With DFT (PBEsol), we obtain for Cs3RbAu2P2 (space group Pm) a calculated band gap of 0.63 eV.